{"formula": "RuMo", "sg": "P6̄m2", "xc": "GGA-PBEsol", "ρ [g/cm^3]": 11.46, "nearest-neighbor distance averaged over all atoms [Å]": 2.709, "cell length a [Å]": 2.738, "c-axis length [Å]": 4.399, "mean bond length between the Mo site and its 12 nearest neighbours [Å]": 2.723}
{"formula": "PbTiCSn", "sg": "Pmm2", "xc": "PBE+D3(BJ)", "ρ [g/cm^3]": 7.383, "nearest-neighbor distance averaged over all atoms [Å]": 2.271, "cell length a [Å]": 3.480, "unit-cell parameter b [Å]": 3.520, "c-axis length [Å]": 7.083, "mean bond length between the Ti site and its 2 nearest neighbours [Å]": 2.002}
{"formula": "Si₃P₄", "sg": "P6₃/m", "xc": "GGA-PBE", "ρ [g/cm^3]": 2.268, "nearest-neighbor distance averaged over all atoms [Å]": 2.255, "cell length a [Å]": 9.786, "c-axis length [Å]": 3.676, "mean bond length between the P site and its 3 nearest neighbours [Å]": 2.258}
{"formula": "LaScO3", "sg": "P3m1", "xc": "GGA-PBEsol", "ρ [g/cm^3]": 5.681, "nearest-neighbor distance averaged over all atoms [Å]": 2.180, "cell length a [Å]": 3.679, "c-axis length [Å]": 5.780, "mean bond length between the La site and its 7 nearest neighbours [Å]": 2.446, "experimental value": "LaScO3 (perovskite, Pnma): density 5.786 g/cm³ (from unit-cell volume)"}
{"formula": "Mo₃SnTe₈", "sg": "Pmm2", "xc": "rev-vdW-DF2", "ρ [g/cm^3]": 7.270, "nearest-neighbor distance averaged over all atoms [Å]": 2.780, "cell length a [Å]": 3.512, "unit-cell parameter b [Å]": 15.24, "c-axis length [Å]": 6.091, "mean bond length between the Te site and its 3 nearest neighbours [Å]": 2.861}
{"formula": "InScSi2O7", "sg": "C2", "xc": "GGA-PBEsol", "ρ [g/cm^3]": 4.219, "nearest-neighbor distance averaged over all atoms [Å]": 1.716, "cell length a [Å]": 6.564, "unit-cell parameter b [Å]": 8.566, "c-axis length [Å]": 4.706, "interaxial angle β in the conventional cell [°]": 102.7}
{"formula": "NaBiHf₂O₆", "sg": "I4̄2m", "xc": "GGA-PBEsol", "ρ [g/cm^3]": 8.758, "nearest-neighbor distance averaged over all atoms [Å]": 2.152, "cell length a [Å]": 5.618, "c-axis length [Å]": 8.230, "mean bond length between the Bi site and its 4 nearest neighbours [Å]": 2.391}
{"formula": "NbO", "sg": "Pm3̄m", "case": "under biaxial strain of -1% in the (001) plane", "xc": "GGA-PBEsol", "ρ [g/cm^3]": 7.491, "nearest-neighbor distance averaged over all atoms [Å]": 2.075, "shortest Nb–X distance (X in the first shell) [Å]": 2.075, "maximum distance from Nb to its first-shell neighbors [Å]": 2.103, "lattice strain perpendicular to the (001) planes [%]": 0.366, "experimental value": "unstrained NbO (Pm-3m): density 7.3 g/cm³ (X-ray)"}
{"formula": "CsCl-type TlI", "xc": "GGA-PBEsol", "ρ [g/cm^3]": 7.810, "nearest-neighbor distance averaged over all atoms [Å]": 3.577, "cell length a [Å]": 4.130, "mean bond length between the I site and its 8 nearest neighbours [Å]": 3.577, "experimental value": "density 7.45 g/cm³ (cubic, calculated from crystal structure), a = 4.2 Å (CsCl type, 298 K)"}
{"formula": "PbGe₂SnTe₅", "sg": "P3m1", "case": "30% unlike-species pairs, P3m1 ordering", "xc": "rev-vdW-DF2", "ρ [g/cm^3]": 6.755, "nearest-neighbor distance averaged over all atoms [Å]": 2.970, "cell length a [Å]": 4.271, "c-axis length [Å]": 34.52}
{"formula": "FeIr₆Pd", "sg": "P4/mmm", "xc": "GGA-PBE", "ρ [g/cm^3]": 19.12, "nearest-neighbor distance averaged over all atoms [Å]": 2.691, "cell length a [Å]": 3.857, "c-axis length [Å]": 7.678, "mean bond length between the Pd site and its 12 nearest neighbours [Å]": 2.752}
{"formula": "In3AlP3As", "sg": "P1", "xc": "GGA-PBEsol", "ρ [g/cm^3]": 4.540, "nearest-neighbor distance averaged over all atoms [Å]": 2.450, "cell length a [Å]": 7.118, "unit-cell parameter b [Å]": 7.126, "c-axis length [Å]": 8.243}